Within DFT-r2SCAN, EuPdAl₄Si₂ [No. 123] is found to have an Im ε_inter at ħω = 3 eV of 19 and an Im ε_inter at ħω = 5 eV of 8.5.

Sc2PtGa2 [P4/mbm] was studied in DFT-r2SCAN, where its Im ε_inter at ħω = 3 eV equals 10 and its Im ε_inter at ħω = 5 eV equals 11.

Within r2SCAN+rVV10, La3Pd2Sb4 [C2/m] is found to have an Im ε_inter at ħω = 0.5 eV of 35, an Im ε_inter at ħω = 0.75 eV of 34, an Im ε_inter at ħω = 1 eV of 28, an Im ε_inter at ħω = 1.25 eV of 20, an Im ε_inter at ħω = 1.5 eV of 18 and an Im ε_inter at ħω = 2 eV of 17.

Within DFT-r2SCAN, Ca₁₂Ag₆Al [No. 204] is found to have an Im ε_inter at ħω = 0.5 eV of 111, an Im ε_inter at ħω = 0.75 eV of 61, an Im ε_inter at ħω = 1 eV of 27, an Im ε_inter at ħω = 1.25 eV of 16, an Im ε_inter at ħω = 1.5 eV of 16 and an Im ε_inter at ħω = 2 eV of 9.6.

Within DFT-r2SCAN, TiV₃Zn₂C₂ [No. 156] is found to have an Im ε_inter at ħω = 3 eV of 15 and an Im ε_inter at ħω = 5 eV of 11.

ScHfFe₂ [No. 225] was studied in DFT-r2SCAN, where its Im ε_inter at ħω = 0.5 eV equals 27, its Im ε_inter at ħω = 0.75 eV equals 25, its Im ε_inter at ħω = 1 eV equals 32, its Im ε_inter at ħω = 1.25 eV equals 35, its Im ε_inter at ħω = 1.5 eV equals 32 and its Im ε_inter at ħω = 2 eV equals 24.

Within DFT-r2SCAN, TiNbWIr [No. 216] is found to have an Im ε_inter at ħω = 3 eV of 28 and an Im ε_inter at ħω = 5 eV of 17.

ScRhZn [No. 63] was studied in DFT-r2SCAN, where its Im ε_inter at ħω = 0.5 eV equals 92, its Im ε_inter at ħω = 0.75 eV equals 43, its Im ε_inter at ħω = 1 eV equals 24, its Im ε_inter at ħω = 1.25 eV equals 15, its Im ε_inter at ħω = 1.5 eV equals 14 and its Im ε_inter at ħω = 2 eV equals 14.

Within DFT-r2SCAN, VCoRu₂ [No. 123] is found to have an Im ε_inter at ħω = 0.5 eV of 113, an Im ε_inter at ħω = 0.75 eV of 70, an Im ε_inter at ħω = 1 eV of 66, an Im ε_inter at ħω = 1.25 eV of 60, an Im ε_inter at ħω = 1.5 eV of 56 and an Im ε_inter at ħω = 2 eV of 53.

Within DFT-r2SCAN, Sr₂Zn₆Si₃ [No. 189] is found to have an Im ε_inter at ħω = 0.5 eV of 10, an Im ε_inter at ħω = 0.75 eV of 15, an Im ε_inter at ħω = 1 eV of 20, an Im ε_inter at ħω = 1.25 eV of 12, an Im ε_inter at ħω = 1.5 eV of 13 and an Im ε_inter at ħω = 2 eV of 19.

Within DFT-r2SCAN, CoGaSn₂Te [No. 123] is found to have an Im ε_inter at ħω = 3 eV of 27 and an Im ε_inter at ħω = 5 eV of 6.4.

Within DFT-r2SCAN, BaAg₃In₂ [No. 63] is found to have an Im ε_inter at ħω = 3 eV of 9.2 and an Im ε_inter at ħω = 5 eV of 4.2.

Zr₂CuAu₃Al₂ [No. 156] was studied in DFT-r2SCAN, where its Im ε_inter at ħω = 0.5 eV equals 39, its Im ε_inter at ħω = 0.75 eV equals 18, its Im ε_inter at ħω = 1 eV equals 18, its Im ε_inter at ħω = 1.25 eV equals 23, its Im ε_inter at ħω = 1.5 eV equals 23 and its Im ε_inter at ħω = 2 eV equals 21.

Zr3IrN [Cmcm] was studied in DFT-r2SCAN, where its Im ε_inter at ħω = 0.5 eV equals 54, its Im ε_inter at ħω = 0.75 eV equals 42, its Im ε_inter at ħω = 1 eV equals 30, its Im ε_inter at ħω = 1.25 eV equals 31, its Im ε_inter at ħω = 1.5 eV equals 29 and its Im ε_inter at ħω = 2 eV equals 18.

ScMg₂Sn [No. 123] was studied in DFT-r2SCAN, where its Im ε_inter at ħω = 3 eV equals 14 and its Im ε_inter at ħω = 5 eV equals 8.6.

Ti3InN [Cmcm] was studied in DFT-r2SCAN, where its Im ε_inter at ħω = 0.5 eV equals 45, its Im ε_inter at ħω = 0.75 eV equals 31, its Im ε_inter at ħω = 1 eV equals 24, its Im ε_inter at ħω = 1.25 eV equals 24, its Im ε_inter at ħω = 1.5 eV equals 23 and its Im ε_inter at ħω = 2 eV equals 19.